DFT results

crystal	case	method	remark	result
Ga<sub>2</sub>O<sub>3</sub> in the amorphous phase	Ga atom (bonded to 5 O; 3.86 Å from the defect) at interstitial H (charge -1; as H on metal; nearest metals Ga at 1.5 Å, Ga at 2.7 Å, Ga at 2.9 Å, Ga at 3.1 Å and Ga at 3.4 Å)	r²SCAN	such values missed their lab check; a learned potential made the glass; usually not the lowest form at this charge	⁷¹Ga quadrupolar coupling constant C_Q -10.6 MHz; quadrupolar asymmetry 0.86
a-InGaZnO<sub>4</sub> cooled at a rate of 3 × 10¹² K/s	O atom (of a hydroxyl; neighbours In at 2.19 Å (which has 6 O), In at 2.20 Å (5 O), In at 2.29 Å (5 O); H at 0.997 Å; 1.0 Å from the defect) at interstitial H (charge +1; as a hydroxyl; nearest metals In at 2.5 Å, In at 2.7 Å, In at 2.7 Å, Zn at 2.7 Å and Ga at 2.7 Å)	HSE06 on r2SCAN geometries	such values missed their lab check; a learned potential made the glass	¹⁷O quadrupolar coupling constant C_Q -4.47 MHz; quadrupolar asymmetry 0.21
polar orthorhombic (Pca21) ZrO2 with Y on 6.25% of the cation sites, compensating vacancies on 1.56% of the O sites and uncompensated vacancies on 1.56% of the O sites	stress-free, one quasi-random Zr30Y2O62 cell, uniform polarization reversal with oxygen crossing the cation planes, through Pbcm	DFT-LDA	the same calculation in r2SCAN+rVV10 missed its lab check; real films switch at far lower fields	intrinsic coercive field from the maximum slope of the switching path, forward 14.3 MV/cm; ideal coercive field from the steepest point of the switching energy profile, backward 13.4 MV/cm
all-amorphous Al<sub>2</sub>O<sub>3</sub>-on-InGa<sub>3</sub>Zn<sub>2</sub>O<sub>8</sub> stack	O atom (bonded to 1 H at 0.96 Å, 1 Ga at 1.85 Å and 1 Zn at 2.16 Å; bonded to the added H; 0.8 Å into the amorphous InGa3Zn2O8 from the interface) at interstitial H (charge +1; 0.7 Å into the amorphous InGa3Zn2O8 from the interface) in a stack	HSE06 ΔSCF	atoms' shifts narrowly missed their lab check; one small model of the interface; includes a wider rearrangement of the stack	O 1s XPS peak shift toward higher binding energy from the average position inside the amorphous InGa<sub>3</sub>Zn<sub>2</sub>O<sub>8</sub> before the defect is introduced 1.35 eV